According to r2SCAN, CuAl2-type Fe$_{2}$B (elements: metals) has a lowest formation energy of an A$_{B}$ + B$_{A}$ antisite defect pair of 3.05 eV. At the r2SCAN level, the lithium barium antimonide LiBaSb in P4/nmm (elements: metals) (remark: another defect is cheaper) shows a lowest formation energy of an A$_{B}$ + B$_{A}$ antisite defect pair of 2.61 eV. According to r2SCAN, the strontium magnesium arsenide SrMg$_{2}$As$_{2}$ in P-3m1 has a lowest formation energy of an A$_{B}$ + B$_{A}$ antisite defect pair of 2.73 eV. At the r2SCAN+rVV10 level, the thallium gallium telluride TlGaTe$_{2}$ in I4/mcm shows a lowest formation energy of an A$_{B}$ + B$_{A}$ antisite defect pair of 1.68 eV. According to r2SCAN+rVV10, In$_{5}$As$_{3}$S$_{3}$ in Pmm2 has a lowest formation energy of an A$_{B}$ + B$_{A}$ antisite defect pair of 2.91 eV. According to r2SCAN+rVV10, AgZn2InTe4 in I-4 (elements: metals) has a lowest formation energy of an A$_{B}$ + B$_{A}$ antisite defect pair of 0.20 eV. At the r2SCAN level, Mn$_{5}$GeSi$_{2}$ in Cmcm (elements: metals) shows a lowest formation energy of an A$_{B}$ + B$_{A}$ antisite defect pair of 0.05 eV. According to r2SCAN, the gallium telluride Ga$_{2}$Te$_{3}$ in Cc (remark: another defect is cheaper) has a lowest formation energy of an A$_{B}$ + B$_{A}$ antisite defect pair of 2.46 eV. At the r2SCAN level, the ruthenium silicide Ru$_{2}$Si in Pnma shows a lowest formation energy of an A$_{B}$ + B$_{A}$ antisite defect pair of 1.59 eV. According to r2SCAN, the ruthenium silicide RuSi$_{2}$ in Cmce (elements: metals) has a lowest formation energy of an A$_{B}$ + B$_{A}$ antisite defect pair of 2.90 eV. At the HSE06 level, ScAsO$_{4}$ in P2/c (elements: metals) shows a lowest formation energy of an A$_{B}$ + B$_{A}$ antisite defect pair of 1.99 eV. At the r2SCAN+rVV10 level, the yttrium telluride Y$_{2}$Te$_{3}$ in Fddd (remark: another defect is cheaper) shows a lowest formation energy of an A$_{B}$ + B$_{A}$ antisite defect pair of 6.21 eV. According to r2SCAN+rVV10, Ho5PbTe5 in C2/m, monoclinic has a lowest formation energy of an A$_{B}$ + B$_{A}$ antisite defect pair of 0.87 eV. At the r2SCANh level, CuGa$_{3}$As$_{2}$Te$_{2}$ in P-4m2 (elements: metals) shows a lowest formation energy of an A$_{B}$ + B$_{A}$ antisite defect pair of 0.77 eV. According to r2SCAN, NaCaRh4Ge4 in P4/mmm has a lowest formation energy of an A$_{B}$ + B$_{A}$ antisite defect pair of -0.09 eV. According to r2SCAN+rVV10, the neodymium indium telluride Nd$_{2}$InTe in Cmcm has a lowest formation energy of an A$_{B}$ + B$_{A}$ antisite defect pair of 0.78 eV. At the r2SCAN level, Zr$_{2}$AlC MAX phase shows a lowest formation energy of an A$_{B}$ + B$_{A}$ antisite defect pair of 3.15 eV. According to r2SCAN+rVV10, PtSiSb in Pbca has a lowest formation energy of an A$_{B}$ + B$_{A}$ antisite defect pair of 0.82 eV. At the r2SCAN level, the scandium indium selenide Sc$_{2}$InSe in P6$_{3}$/mmc shows a lowest formation energy of an A$_{B}$ + B$_{A}$ antisite defect pair of 2.33 eV. At the r2SCAN level, Ti$_{2}$MoZn intermetallic in P4/mmm shows a lowest formation energy of an A$_{B}$ + B$_{A}$ antisite defect pair of 0.53 eV. According to r2SCAN+rVV10, chalcopyrite CuInSe$_{2}$ in I-42d (elements: metals) has a lowest formation energy of an A$_{B}$ + B$_{A}$ antisite defect pair of 0.78 eV. According to r2SCAN, FeV2Se4 in C2/m has a lowest formation energy of an A$_{B}$ + B$_{A}$ antisite defect pair of -0.02 eV. At the r2SCAN level, AlSiPo in R-3m shows a lowest formation energy of an A$_{B}$ + B$_{A}$ antisite defect pair of 0.86 eV. According to r2SCAN, the lithium yttrium sulfide Li$_{5}$YS$_{4}$ in P2/m (elements: metals) has a lowest formation energy of an A$_{B}$ + B$_{A}$ antisite defect pair of 0.13 eV.